Calculated properties

Task: estimate the r²SCAN on HSE06 geometries result for the Li-N pair (LiZn–NO) in ZnGaInO4 (P2/m, No. 10) (Ga and Zn ordered in rows, charge +3, spin 1/2, on the O site with 2 Ga and 2 Zn at a mean 1.99 Å, about C1 symmetry, nucleus: Ga with 5 O at 1.84 to 2.11 Å, 2.67 Å from the atom with the most spin).
Answer: nuclear quadrupole coupling constant (NQCC) of gallium-69 27.6 MHz and Voronoi spin population of the atom 0.008 electrons

Q: What does ωB97M-V//ωB97X-D3(BJ) give for the gas-phase electron-impact dissociative ionization CH2(SiH3)2 + e⁻ → CH2SiH3⁺ (rearranged) + SiH3 + 2e⁻ (parent molecule: 1,3-disilapropane) (remark: not checked against measurements)?
A: The thermochemical threshold E_th(0 K) is 10.63 eV.

Q: What does transition-state theory on rev-vdW-DF2//r²SCAN+rVV10 give for the reaction [C5HF6O2]* + Mo(CO)6 → [C5HF6O2]Mo(CO)5* + CO at a full inhibitor layer of hexafluoroacetylacetone (enol) (bound by Hhfac → C5HO2F6* + ½ H2; 2.0 per nm²) on clean (110) facet of W (supercell area 1.48 nm², p_gas = 10 Pa) (remark: not checked against measurements; from a constrained structure, not a true saddle; the top may be a constrained point on the way into the layer; with estimated vibrations)?
A: The Arrhenius E_a of the reaction from the adsorbed state at 250 °C is 1.09 eV, the log10 of the surface reaction rate constant relative to the adsorbed state, k in s⁻¹, T = 250 °C is 3.0, the log10(k_rev/s⁻¹) at 250 °C is 6.7 and the base-10 logarithm of the reactive sticking coefficient, 250 °C is -11.4.

Task: estimate the PBEsol result for random vacancies on the Zr sublattice of ZrN (Fm-3m, No. 225) (2.9 defects per 100 lattice sites, i.e. 6% of the Zr sublattice).
Answer: typical nearest-neighbour Zr–Zr separation 3.15 Å, typical nearest-neighbor distance from Zr to N 2.23 Å and typical nearest-neighbour N–N separation 3.13 Å

Q: What does PBEsol on r²SCAN+rVV10 geometries give for a slab model of the orthorhombic Pca21 Hf0.5Zr0.5O2 (111) surface (free-standing, 8 cation layers) (P_s along c, interleaved Hf and Zr atomic layers, each surface carrying 4 H2O and the positive one donating 1 H⁺ to the negative one, counts per 45 Å² cell) (remark: not checked against measurements; some molecules are loosely bound and turn easily; sensitive to the arrangement of H)?
A: The vacuum level difference between the polar faces (positive minus negative) is 1.19 eV.

Task: estimate the r²SCAN ΔSCF on HSE06 geometries result for the mean line of the regular N atoms inside the Al0.5Ga0.5N in a stack of pseudomorphic Al0.5Ga0.5N on GaN(0001) (remark: one small model of the interface; the alloy is an ordered stand-in; includes this model's interface dipole).
Answer: ΔBE(N 1s) vs. the GaN interior mean -0.08 eV

Task: estimate the rev-vdW-DF2 result for SiCl2CH3* → SiClCH3* + Cl* on the Si-terminated CoSi2(111) surface (remark: not checked against measurements).
Answer: reaction energy for separately adsorbed reactants and products 0.02 eV

Q: What does optB88-vdW//rev-vdW-DF2 give for an adlayer of MoCp on Mo(111) (simulation cell of 1.2 nm² in the surface plane) (remark: not checked against measurements; a forced packing, past saturation)?
A: The integral formation energy per adsorbate at 4.2 nm⁻², Mo(s)/CH4(g)/H2(g) references is 4.39 eV and the integral formation energy per adsorbate at 5.8 nm⁻², Mo(s)/CH4(g)/H2(g) references is 5.28 eV.

Task: estimate the optB88-vdW//rev-vdW-DF2 result for CHCCHC(C)CHC* dissociation into CCHC(C)CHC* and CH* on Ru(10-11) (remark: not checked against measurements).
Answer: reaction energy for separately adsorbed reactants and products -0.99 eV

Q: What does r²SCAN-D4/SMD//B3LYP-D4 give for aqueous-phase Si–Si bond scission by water (aided by NH3) in the SiH2(SiH3)-SiH3 cluster model of Si (associative attack at 1 molar etchant, with 3 more water molecules included explicitly) (remark: this method missed its lab check)?
A: The free energy of the pre-reaction complex with respect to the isolated reactants at 25 °C is 28.2 kJ mol⁻¹, the first transition-state free energy referenced to the reactants at infinite separation (silicon–oxygen bond formation, 25 °C) is 71.9 kJ mol⁻¹, the G_rel of the 1st intermediate (adduct, T = 25 °C, referenced to separated reactants) is 66.9 kJ mol⁻¹, the Gibbs free energy of TS2 (Si–Si bond cleavage) relative to the separated reactants at 25 °C is 83.2 kJ mol⁻¹, the Gibbs free energy of the second intermediate (bond cleaved, new group on the central atom) relative to the separated reactants at 25 °C is 69.5 kJ mol⁻¹ and the Gibbs free energy of TS3 (H transfer) relative to the separated reactants at 25 °C is 64.4 kJ mol⁻¹.

Task: estimate the transition-state theory on HSE06-D3(BJ)//r²SCAN+rVV10 result for the reaction O-H* + SiMe3(OMe) → O-SiMe3* + MeOH (SiMe3(OMe) = methoxytrimethylsilane) on OH-terminated amorphous SiO2 (4.1 OH nm⁻²) (supercell area 1.45 nm², p_gas = 10 Pa) (remark: not checked against measurements; one patch of a glass that a learned potential made; the slab has a lower form).
Answer: Arrhenius activation energy for desorption of the gaseous product at 250 °C 0.32 eV and decadic logarithm of the rate constant for release of the gaseous product from the surface in s⁻¹ at 250 °C 12.7

Task: estimate the scalar-relativistic Hartree-Fock result for a single gas-phase pair of neutral Te and Hf atoms (lowest-energy state found, separate α and β spatial orbitals) (remark: unlike r2SCAN's).
Answer: net number of unpaired spins at a separation of 0.4 Å 4, net number of unpaired spins at a separation of 0.5 Å 2, net number of unpaired spins at a separation of 1 Å 2, net number of unpaired spins at a separation of 1.2 Å 4 and net number of unpaired spins at a separation of 1.5 Å 4

Task: estimate the ωB97M-V//ωB97X-D3(BJ) result for the gas-phase dissociation Mo(NtBu)2F2⁺ → Mo(NtBu)F2 + NtBu⁺ (rearranged) (remark: not checked against measurements; the double hybrid and the other functionals disagree).
Answer: reaction energy for dissociation at 0 K 2.11 eV

Task: estimate the scalar-relativistic PBE0 result for a single gas-phase pair of neutral Sn and Tl atoms (lowest-energy electronic solution found, head-on encounter, energy as E_CM) (remark: not checked against measurements; lacks spin-orbit coupling, which matters here).
Answer: classical turning point at 1 eV 2.166 Å, classical turning point at 3 eV 2.036 Å, classical turning point at 10 eV 1.810 Å, classical turning point at 30 eV 1.564 Å and classical turning point at 100 eV 1.285 Å

Task: estimate the B2GP-PLYP-D3(BJ)//ωB97X-D3(BJ) result for the gas-phase ion-pair formation e⁻ + CoCp(CNMe) → CoCp⁺ + CNMe⁻ (as loosely held pieces) + e⁻ (CNMe: methyl isocyanide) (remark: not checked against measurements).
Answer: thermochemical threshold E_th(0 K) 9.46 eV

Task: estimate the ωB97M-V//ωB97X-D3(BJ) result for dissociative ionization of gas-phase BCl(PH3) by electron impact to give B(PH3)⁺ + Cl + 2e⁻ (remark: not checked against measurements; a ground state's spin is unsure; the neutral has a lower form).
Answer: thermochemical threshold E_th(0 K) 11.67 eV